Q: What does HSE06 give for threefold-coordinated Ge atom bonded to two Ge and one O, close to the Al2O3/Ge(001) interface (0.3 Å into the Ge from interface 2, the lower (001) face of Ge against Al2O3, total charge +1, reaction: among the atoms of Ge-H + H in a bond of the channel, a step that breaks Ge-H, Ge-H, Ge-H and O-Al and forms Ge-H, Ge-Ge and O-H) (remark: one path at one site in one model; not checked against measurements)?
A: The initial-state energy relative to the isolated neutral dangling bond, gas-phase H2 and a hole at the Ge valence-band maximum is 0.65 eV and the relative energy of the final state (zero = isolated neutral dangling bond + H2 gas + hole at EV of Ge) is -1.57 eV.